Relaxed structures from a DFT study of the step Ge2H6(g) → GeH3* + GeH3* (at two neighbouring top atoms (bare Si and bare Si)) on otherwise H-covered Si(111)

They can include metastable forms, forms that only their symmetry keeps from distorting, and reference structures, such as a clean host or a free molecule. Many lattices were held, and may come from another functional. Learned potentials proposed many of the starting structures, and made any amorphous part.

A slab (2 Ge, 22 H and 72 Si atoms), relaxed in r2SCAN+rVV10 with the first 27 atoms held:
96
Lattice="11.5311 0 0 -5.7655 9.9862 0 0 0 25" pbc="T T F"
H 0 0 4.75
H 3.844 0 4.75
H 7.687 0 4.75
H -1.922 3.329 4.75
H 1.922 3.329 4.75
H 5.765 3.329 4.75
H -3.844 6.657 4.75
H 0 6.657 4.75
H 3.844 6.657 4.75
Si 0 0 6.24
Si 3.844 0 6.24
Si 7.687 0 6.24
Si -1.922 3.329 6.24
Si 1.922 3.329 6.24
Si 5.765 3.329 6.24
Si -3.844 6.657 6.24
Si 0 6.657 6.24
Si 3.844 6.657 6.24
Si 0 2.219 7.025
Si 3.844 2.219 7.025
Si 7.687 2.219 7.025
Si -1.922 5.548 7.025
Si 1.922 5.548 7.025
Si 5.766 5.548 7.025
Si -3.844 8.877 7.025
Si 0 8.877 7.025
Si 3.844 8.877 7.025
Si 0.001 2.22 9.373
Si 3.844 2.219 9.371
Si 7.688 2.219 9.372
Si -1.921 5.548 9.373
Si 1.922 5.548 9.373
Si 5.765 5.546 9.372
Si -3.843 8.878 9.372
Si 0 8.877 9.372
Si 3.844 8.877 9.372
Si 1.924 1.111 10.157
Si 5.766 1.109 10.156
Si 9.61 1.11 10.156
Si 0.001 4.438 10.159
Si 3.843 4.436 10.157
Si 7.688 4.438 10.156
Si -1.921 7.767 10.156
Si 1.922 7.767 10.155
Si 5.768 7.766 10.15
Si 1.925 1.112 12.508
Si 5.767 1.109 12.507
Si 9.61 1.109 12.506
Si 0.002 4.437 12.511
Si 3.843 4.435 12.508
Si 7.689 4.437 12.506
Si -1.921 7.767 12.506
Si 1.923 7.767 12.505
Si 5.769 7.764 12.498
Si 3.846 -0.001 13.293
Si 7.689 -0.001 13.291
Si -1.921 3.328 13.292
Si 1.923 3.329 13.304
Si 5.767 3.328 13.291
Si -3.841 6.656 13.289
Si 0.001 6.658 13.29
Si 3.848 6.656 13.28
Si -5.762 9.983 13.278
Si 0.003 -0.001 15.624
Si 3.846 -0.001 15.644
Si -1.918 3.325 15.643
Si 5.767 3.328 15.641
Si -3.84 6.655 15.64
Si 0.005 6.656 15.64
Si 3.845 6.655 15.626
Si 1.924 9.985 15.642
Si 1.92 3.33 15.662
Si -0.002 2.209 16.416
Si 3.848 2.218 16.409
Si 7.69 2.218 16.403
Si -1.917 5.546 16.404
Si 5.766 5.549 16.398
Si 1.927 5.555 16.415
Si -3.845 8.876 16.398
Si 0.003 8.874 16.404
Si 3.85 8.873 16.389
H 3.869 2.209 17.904
H 7.69 2.218 17.899
H -1.926 5.552 17.899
H 5.758 5.552 17.894
H -3.854 8.878 17.894
H 0.006 8.871 17.9
H 3.859 8.87 17.882
Ge -0.06 2.087 18.794
Ge 1.981 5.684 18.795
H 10.549 0.947 19.228
H 2.72 6.951 19.226
H 1.337 1.816 19.354
H -0.585 3.388 19.403
H 2.708 4.476 19.391
H 0.565 5.733 19.372

A slab (2 Ge, 22 H and 72 Si atoms), relaxed in rev-vdW-DF2 with the first 27 atoms held:
96
Lattice="11.5311 0 0 -5.7655 9.9862 0 0 0 25" pbc="T T F"
H 0 0 4.75
H 3.844 0 4.75
H 7.687 0 4.75
H -1.922 3.329 4.75
H 1.922 3.329 4.75
H 5.765 3.329 4.75
H -3.844 6.657 4.75
H 0 6.657 4.75
H 3.844 6.657 4.75
Si 0 0 6.24
Si 3.844 0 6.24
Si 7.687 0 6.24
Si -1.922 3.329 6.24
Si 1.922 3.329 6.24
Si 5.765 3.329 6.24
Si -3.844 6.657 6.24
Si 0 6.657 6.24
Si 3.844 6.657 6.24
Si 0 2.219 7.025
Si 3.844 2.219 7.025
Si 7.687 2.219 7.025
Si -1.922 5.548 7.025
Si 1.922 5.548 7.025
Si 5.766 5.548 7.025
Si -3.844 8.877 7.025
Si 0 8.877 7.025
Si 3.844 8.877 7.025
Si 0.001 2.22 9.382
Si 3.845 2.219 9.381
Si 7.687 2.219 9.381
Si -1.921 5.548 9.383
Si 1.922 5.548 9.382
Si 5.765 5.546 9.381
Si -3.843 8.879 9.381
Si 0 8.877 9.381
Si 3.844 8.877 9.381
Si 1.924 1.112 10.176
Si 5.766 1.11 10.177
Si 9.61 1.11 10.175
Si 0.001 4.438 10.179
Si 3.844 4.437 10.176
Si 7.688 4.438 10.176
Si -1.922 7.768 10.175
Si 1.922 7.768 10.175
Si 5.768 7.766 10.168
Si 1.925 1.113 12.536
Si 5.767 1.109 12.538
Si 9.61 1.11 12.535
Si 0.002 4.438 12.541
Si 3.843 4.435 12.537
Si 7.688 4.438 12.536
Si -1.921 7.769 12.536
Si 1.923 7.768 12.535
Si 5.77 7.765 12.525
Si 3.845 0 13.333
Si 7.689 0 13.332
Si -1.921 3.329 13.331
Si 1.923 3.33 13.344
Si 5.767 3.328 13.333
Si -3.842 6.657 13.328
Si 0.001 6.659 13.329
Si 3.849 6.657 13.317
Si -5.762 9.983 13.315
Si 0.005 0.001 15.668
Si 3.845 0 15.694
Si 7.691 0 15.692
Si -1.918 3.325 15.69
Si 1.92 3.332 15.71
Si 5.767 3.329 15.692
Si -3.841 6.657 15.688
Si 0.005 6.657 15.688
Si 3.846 6.656 15.671
Si 3.853 8.874 16.446
Si -0.002 2.209 16.472
Si 3.848 2.218 16.47
Si 7.69 2.219 16.464
Si -1.918 5.546 16.462
Si 1.929 5.557 16.473
Si 5.766 5.55 16.458
Si -3.845 8.877 16.458
Si 0.003 8.876 16.464
H 3.868 2.208 17.978
H 7.691 2.22 17.974
H -1.928 5.552 17.97
H 5.758 5.556 17.968
H -3.855 8.879 17.967
H 0.004 8.873 17.973
H 3.863 8.87 17.952
Ge -0.065 2.077 18.866
Ge 1.992 5.691 18.868
H 10.539 0.923 19.295
H 2.714 6.985 19.295
H 1.345 1.807 19.428
H -0.599 3.386 19.48
H 2.753 4.489 19.464
H 0.566 5.712 19.454

A slab (2 Ge, 22 H and 72 Si atoms), relaxed in PBEsol with the first 27 atoms held:
96
Lattice="11.5311 0 0 -5.7655 9.9862 0 0 0 25" pbc="T T F"
H 0 0 4.75
H 3.844 0 4.75
H 7.687 0 4.75
H -1.922 3.329 4.75
H 1.922 3.329 4.75
H 5.765 3.329 4.75
H -3.844 6.657 4.75
H 0 6.657 4.75
H 3.844 6.657 4.75
Si 0 0 6.24
Si 3.844 0 6.24
Si 7.687 0 6.24
Si -1.922 3.329 6.24
Si 1.922 3.329 6.24
Si 5.765 3.329 6.24
Si -3.844 6.657 6.24
Si 0 6.657 6.24
Si 3.844 6.657 6.24
Si 0 2.219 7.025
Si 3.844 2.219 7.025
Si 7.687 2.219 7.025
Si -1.922 5.548 7.025
Si 1.922 5.548 7.025
Si 5.766 5.548 7.025
Si -3.844 8.877 7.025
Si 0 8.877 7.025
Si 3.844 8.877 7.025
Si 0.001 2.22 9.374
Si 3.844 2.219 9.372
Si 7.688 2.219 9.373
Si -1.921 5.548 9.374
Si 1.922 5.548 9.374
Si 5.765 5.547 9.373
Si -3.843 8.878 9.373
Si 0 8.877 9.373
Si 3.844 8.877 9.373
Si 1.924 1.111 10.159
Si 5.766 1.109 10.159
Si 9.61 1.11 10.157
Si 0.001 4.438 10.161
Si 3.843 4.437 10.159
Si 7.688 4.438 10.158
Si -1.921 7.767 10.158
Si 1.922 7.768 10.158
Si 5.768 7.766 10.154
Si 1.924 1.113 12.513
Si 5.766 1.11 12.511
Si 9.61 1.11 12.51
Si 0.002 4.438 12.514
Si 3.843 4.436 12.512
Si 7.688 4.438 12.511
Si -1.921 7.768 12.511
Si 1.923 7.768 12.51
Si 5.769 7.765 12.504
Si 3.845 0 13.298
Si 7.689 0 13.297
Si -1.92 3.328 13.297
Si 1.922 3.33 13.311
Si 5.767 3.329 13.297
Si -3.841 6.656 13.296
Si 0.001 6.658 13.295
Si 3.848 6.657 13.287
Si -5.763 9.984 13.285
Si 0.003 0.001 15.632
Si 3.845 0.001 15.65
Si 7.69 -0.001 15.648
Si -1.916 3.325 15.649
Si 5.766 3.329 15.649
Si -3.839 6.656 15.647
Si 0.006 6.656 15.646
Si 3.844 6.656 15.634
Si 1.919 3.332 15.668
Si -0.001 2.211 16.428
Si 3.847 2.219 16.417
Si 7.69 2.219 16.409
Si -1.915 5.546 16.41
Si 5.766 5.55 16.405
Si 1.928 5.556 16.428
Si -3.844 8.876 16.404
Si 0.003 8.875 16.409
Si 3.85 8.875 16.399
H 3.862 2.211 17.926
H 7.691 2.218 17.918
H -1.919 5.549 17.919
H 5.76 5.553 17.914
H -3.851 8.88 17.913
H 0.005 8.873 17.919
H 3.855 8.873 17.908
Ge -0.051 2.094 18.807
Ge 1.979 5.675 18.809
H 10.556 0.946 19.243
H 2.694 6.966 19.24
H 1.356 1.825 19.362
H -0.575 3.405 19.413
H 2.738 4.476 19.399
H 0.556 5.686 19.386
